Computed values

Within DFT (LDA), LaY4Cu (No. 123) (in the LaY4Ag lattice) is found to have a density of states within about 0.2 eV of the Fermi level of 1.553 states/eV per atom.

Within AM05+U+SOC, BaAgSn3 (I4mm) is found to have a density of states within about 0.2 eV of the Fermi level of 0.270 states/eV per atom.

Within DFT-HSE06, Ru2RhNiAl4 (No. 25) is found to have a density of states within about 0.2 eV of the Fermi level of 0.153 states/eV per atom, a shear modulus (Hill average) of 127.8 GPa, a Young's modulus (Hill average) of 318.1 GPa, a Poisson's ratio (Hill average) of 0.245, a longitudinal speed of sound in a polycrystal of 7.034 km/s and a transverse speed of sound in a polycrystal of 4.088 km/s.

Within rVV10, CaAl2Ga4 (No. 139) is found to have a density of states within about 0.2 eV of the Fermi level of 0.408 states/eV per atom.

Within HSE03, BaCu2As2 (No. 129) is found to have a density of states within about 0.2 eV of the Fermi level of 0.333 states/eV per atom.

Within DFT-HSE06, Zr2Mo2C3 (No. 166) is found to have a density of states within about 0.2 eV of the Fermi level of 0.307 states/eV per atom.

Ag3Al (No. 221) was studied in LDA (VWN), where its density of states within about 0.2 eV of the Fermi level equals 0.301 states/eV per atom and its mean Fermi velocity equals 11.55 10⁵ m/s.

Within DFT (LDA), LaAl (No. 194) (in the SrAl lattice) is found to have a density of states within about 0.2 eV of the Fermi level of 1.623 states/eV per atom.

Within DFT (LDA), LaAlGe2 (No. 164) is found to have a density of states within about 0.2 eV of the Fermi level of 0.373 states/eV per atom.

Within DFT-r2SCAN, Pt3Sb (No. 194) (in the Rh3Sb lattice) is found to have a density of states within about 0.2 eV of the Fermi level of 0.612 states/eV per atom.

Sc4CB (No. 10) was studied in HISS, where its density of states within about 0.2 eV of the Fermi level equals 0.569 states/eV per atom.

Ta3V2W (No. 65) (in the Ta3Nb2W lattice) was studied in r²SCAN+SOC, where its density of states within about 0.2 eV of the Fermi level equals 1.387 states/eV per atom.

Within DFT-r2SCAN, SrNiZnAl2 (No. 107) is found to have a density of states within about 0.2 eV of the Fermi level of 0.581 states/eV per atom.

Within DFT-HSE06, Nb2V3Ni (No. 166) is found to have a density of states within about 0.2 eV of the Fermi level of 0.822 states/eV per atom.

Within TASK, CaCu5-type SrPt5 (biaxially strained by +2.4% in the (10-10) plane) is found to have a density of states within about 0.2 eV of the Fermi level of 0.568 states/eV per atom.

CuNb2S5O (No. 1) was studied in DFT-HSE06, where its density of states within about 0.2 eV of the Fermi level equals 0.189 states/eV per atom.

Within SCAN, CuNiGaAl (No. 99) is found to have a density of states within about 0.2 eV of the Fermi level of 0.224 states/eV per atom and a mean Fermi velocity of 9.159 10⁵ m/s.

Si3C2 (Cm) (+1.6% biaxial strain in the (001) plane, other dimensions held) was studied in DFT-r2SCAN, where its density of states within about 0.2 eV of the Fermi level equals 0.143 states/eV per atom, its energy relative to the unstrained cell equals 6.777 meV/atom and its mean in-plane stress, positive in tension equals 5.491 GPa.

Within SCAN, TiAgB (No. 63) (biaxially strained by -2.4% in the (100) plane) is found to have a density of states within about 0.2 eV of the Fermi level of 0.341 states/eV per atom.

Cu3PSe4 (P-43m) (-0.5% biaxial strain in the (001) plane) was studied in MGGAC, where its density of states within about 0.2 eV of the Fermi level equals 0.264 states/eV per atom.

Within DFT-r2SCAN, ordered Ta0.5Nb0.5Mo4 (No. 65) is found to have a density of states within about 0.2 eV of the Fermi level of 0.450 states/eV per atom.

Within DFT-PBEsol, L12 Fe3Ga (+3% [001]/[110] shear strain) is found to have a density of states within about 0.2 eV of the Fermi level of 0.563 states/eV per atom, a mean Fermi velocity of 2.599 10⁵ m/s, a spin polarisation near the Fermi level of -0.76 %, a largest spin moment on one atom of 2.341 μB, an energy relative to the unstrained cell of 4.437 meV/atom and a shear stress of 4.070 GPa. When unstrained Fe3Ga (Fm-3m) is measured, the ordered moment is 1.5 μB (for Fe, 298 K, site A).

Within SG4, YMoC2 (No. 194) (in the ScMoC2 lattice) is found to have a density of states within about 0.2 eV of the Fermi level of 0.395 states/eV per atom.

ScMnNiPt (No. 216) was studied in MS2, where its density of states within about 0.2 eV of the Fermi level equals 0.701 states/eV per atom, its mean Fermi velocity equals 4.602 10⁵ m/s, its spin polarisation near the Fermi level equals -26.60 % and its largest spin moment on one atom equals 4.035 μB.